Simulation summary

Task: estimate the DFT (r2SCAN) result for interstitial As in cubic BN (defect charge of -1).
Answer: As-B bond length (2 nearest B atoms) 1.84 angstrom, As–B stretching force constant for the 2 nearest B neighbors 24.4 eV/Å², d(As–B) for the 3rd–4th nearest B atoms 1.86 angstrom and radial force constant per pair for the 3rd to 4th shortest As–B distances 22.4 eV/Å²